pristine GaAs(110), surface Ga atom (bonded to 3 As, and to N of the adsorbate; 0.3 Å below the adsorbate-free surface's top heavy atom; one of 2 alike) beside intact adsorbed Ti(NMe2)4, coverage 0.74 per nm² by r²SCAN ΔSCF on r²SCAN+rVV10 geometries (remark: its lab check passed, but had no case like this; its calibration, in a metal, may not carry over) -> Ga 2p3/2 core ionization energy (relative to the vacuum level of the surface with no adsorbate, calibrated using one experimental peak) 1121.75 eV
near-interface Ge vacancy in HfO2/Ge(001), 1.8 Å into the Ge from interface 1, the upper (001) face of Ge against HfO2, at a site bonded to 4 Ge by HSE06 (remark: one site in one model; a metastable level; includes a wider rearrangement of the stack; not converged with the cell's size; this method missed its lab check) -> thermodynamic transition level ε(-1/-2) relative to the valence band maximum of amorphous HfO2 2.21 eV, EC − Et (-1/-2, a-HfO2) 3.34 eV
O vacancy with added 2 H near the interface of SiO2 on the polar faces of 4H-SiC, 5.0 Å into the amorphous SiO2 from interface 1, the Si face, (0001), of 4H-SiC against SiO2 by HSE06 (remark: one site in one model; the passivant doesn't stay bonded at the defect) -> net spin moment, q = +3 1 Bohr magnetons, peak single-atom spin from Hirshfeld population analysis, on Si, in the +3 charge state 0.65 Bohr magnetons
Ir(111) with no preadsorbed species, band of the Al-Cl stretch of Cl bonded to Al (one mode per cell) at the reacting site after the step AlCl3 → AlCl2* + Cl*, 1.0 nm² cell by rev-vdW-DF2 (remark: not checked against measurements; the product may have lower forms) -> IR intensity per cell from the dynamic dipole normal to the surface 52 km/mol